Calculated properties

- ditantalum boride (211)/titanium monoboride (101) interface: r2SCAN+rVV10 interfacial work of separation 4.30 J/m², d_min (film–substrate) 1.76 Å, contact potential difference Φ(Ta2B) − Φ(TiB) 0.55 eV
- lead (110)/Ru2Si (100) interface: r2SCAN+rVV10 interfacial work of separation 2.84 J/m², d_min (film–substrate) 2.67 Å, contact potential difference Φ(Pb) − Φ(Ru2Si) -0.45 eV
- interface between AgMg (110) and W-terminated tungsten carbide (0001) (tungsten carbide structure): r2SCAN+rVV10 interfacial work of separation 3.06 J/m², work of adhesion (lesser of the work of separation and twice the metal surface energy) 2.18 J/m², equilibrium wetting angle θ_eq 0 degrees, separation between the metal and substrate slabs 2.42 Å
- interface between gallium (010) and potassium bromide (110) (rock salt structure): r2SCAN+rVV10 (remark: this method failed a lab check: a work of adhesion's change between two substrates) interfacial work of separation 0.37 J/m², work of adhesion (lesser of the work of separation and twice the metal surface energy) 0.37 J/m², equilibrium wetting angle θ_eq 136 degrees
- interface between gold (111) and yttrium fluoride (010) (β-YF3 structure): r2SCAN+rVV10 (remark: this method failed a lab check: a work of adhesion's change between two substrates) interfacial work of separation 0.38 J/m², work of adhesion (lesser of the work of separation and twice the metal surface energy) 0.38 J/m², equilibrium wetting angle θ_eq 134 degrees
- P42/mnm FeF2(110) on Pnma SrZnO2(101): r2SCAN+rVV10 interfacial work of separation 1.19 J/m², d_min (film–substrate) 1.91 Å, interface dipole (ID) 1.56 eV
- tungsten disilicide (101)/TaRuSb (110) interface: r2SCAN+rVV10 (remark: this method failed a lab check: work of separation) interfacial work of separation 3.28 J/m²
- Rh(111) on YAlO3(001) (orthorhombic perovskite structure): r2SCAN+rVV10 (remark: this method failed a lab check: a work of adhesion's change between two substrates) interfacial work of separation 1.71 J/m², work of adhesion (lesser of the work of separation and twice the metal surface energy) 1.71 J/m², equilibrium wetting angle θ_eq 111 degrees
- interface between molybdenum (110) and tantalum nitride (10−11) (ε-TaN structure): r2SCAN+rVV10 interfacial work of separation 4.10 J/m², work of adhesion (lesser of the work of separation and twice the metal surface energy) 4.10 J/m², equilibrium wetting angle θ_eq 78 degrees, separation between the metal and substrate slabs 1.49 Å
- calcium peroxide (001)/Sr3GeO (010) interface: r2SCAN+rVV10 interfacial work of separation 2.04 J/m², d_min (film–substrate) 2.26 Å, interface dipole (ID) 0.94 eV
- La2GeI2 (0001)/Bi4Te3 (10-14) interface: r2SCAN+rVV10 interfacial work of separation 0.19 J/m², d_min (film–substrate) 3.87 Å, interface dipole (ID) 0.37 eV
- titanium carbide (100)/zinc metavanadate (201) interface: r2SCAN+rVV10 (remark: this method failed a lab check: work of separation) interfacial work of separation 0.58 J/m²
- Immm Rb2PtS2(011) on Imma Zn2SnO4(010) [spinel (110)]: r2SCAN+rVV10 interfacial work of separation 1.03 J/m², d_min (film–substrate) 2.59 Å, interface dipole (ID) -2.58 eV
- Pbcn Mo2C(010) on Pm-3n V3Si(110): r2SCAN+rVV10 interfacial work of separation 6.05 J/m², d_min (film–substrate) 1.95 Å, contact potential difference Φ(Mo2C) − Φ(V3Si) 0.48 eV
- thulium oxyiodide (001)/Ba3Nb2O8 (01-12) interface: r2SCAN+rVV10 interfacial work of separation 0.24 J/m², d_min (film–substrate) 3.23 Å, interface dipole (ID) 0.02 eV
- indium(I) bromide (010)/tetragonal germanium dioxide (100) interface: r2SCAN+rVV10 interfacial work of separation 0.35 J/m², d_min (film–substrate) 3.04 Å, interface dipole (ID) -1.38 eV
- P63mc ZnO(10-10) on Cmc21 Zn2PN3(100): r2SCAN+rVV10 interfacial work of separation 1.34 J/m², d_min (film–substrate) 1.99 Å, interface dipole (ID) 0.21 eV
- Pnma Sr3GeO(100) on F-43m ZnTe(110): r2SCAN+rVV10 interfacial work of separation 1.21 J/m², d_min (film–substrate) 2.26 Å, interface dipole (ID) -2.04 eV
- P-31c Ti3O(0001) on P-3m1 La2O3(0001): r2SCAN+rVV10 (remark: this method failed a lab check: work of separation) interfacial work of separation 2.18 J/m²
- tantalum tetratelluride (100)/copper dialuminide (101) interface: r2SCAN+rVV10 interfacial work of separation 0.92 J/m², d_min (film–substrate) 2.57 Å, contact potential difference Φ(TaTe4) − Φ(CuAl2) 0.20 eV
- P63/mmc Er(0001) on Pm-3m PrCd(111): r2SCAN+rVV10 interfacial work of separation 2.07 J/m², d_min (film–substrate) 2.89 Å, contact potential difference Φ(Er) − Φ(PrCd) -0.32 eV
- gold (111)/Ni2In3 (0001) interface: r2SCAN+rVV10 interfacial work of separation 2.11 J/m², d_min (film–substrate) 2.62 Å, contact potential difference Φ(Au) − Φ(Ni2In3) 0.80 eV
- Ba4Sb2O (001)/gallium phosphide (110) interface: r2SCAN+rVV10 interfacial work of separation 0.60 J/m², d_min (film–substrate) 2.82 Å, interface dipole (ID) -1.37 eV
- Nb3Te4 (10-10)/cadmium fluoride (110) interface: r2SCAN+rVV10 (remark: this method failed a lab check: work of separation) interfacial work of separation 1.20 J/m²
- HfIr3 (110)/cobalt digermanide (110) interface: r2SCAN+rVV10 interfacial work of separation 4.39 J/m², d_min (film–substrate) 2.35 Å, contact potential difference Φ(HfIr3) − Φ(CoGe2) 0.16 eV
- zinc tin phosphide (110)/magnesium silicon arsenide (110) interface: r2SCAN+rVV10 interfacial work of separation 1.10 J/m², closest approach of atoms across the junction 2.27 Å, interfacial dipole step Δ_dip 0.27 eV
- Pnma Ru2Si(010) on Pm-3m NdHg(110): r2SCAN+rVV10 interfacial work of separation 3.13 J/m², d_min (film–substrate) 2.61 Å, contact potential difference Φ(Ru2Si) − Φ(NdHg) 1.37 eV
- PdCoO2 (01-12)/potassium bromide (100) interface: r2SCAN+rVV10 (remark: this method failed a lab check: work of separation) interfacial work of separation 0.45 J/m²
- Co(0001) on CoSi2(111) (fluorite structure): r2SCAN+rVV10 (remark: this method failed its lab check) interfacial work of separation 3.84 J/m², work of adhesion (lesser of the work of separation and twice the metal surface energy) 3.84 J/m², equilibrium wetting angle θ_eq 59 degrees
- monoclinic hafnium oxide (10-1)/tetragonal barium titanate (110) interface: r2SCAN+rVV10 interfacial work of separation 2.15 J/m², d_min (film–substrate) 1.88 Å, interface dipole (ID) 0.22 eV
- aluminum arsenide (100)/zinc aluminum selenide (100) interface: r2SCAN+rVV10 interfacial work of separation 2.31 J/m², d_min (film–substrate) 2.36 Å, interface dipole (ID) 0.02 eV
- Ga(010) on Mo-ended MoC(0001) (tungsten carbide structure): r2SCAN+rVV10 interfacial work of separation 3.13 J/m², equilibrium wetting angle θ_eq 0 degrees, separation between the metal and substrate slabs 2.09 Å